compound  system  method  calculated electronic band gap [eV]  experiment
33R-SiC  +0.5% biaxial strain in the (11-20) plane  DD-r2SCANH  3.1  unstrained SiC (33R, R3m): band gap 3.0 eV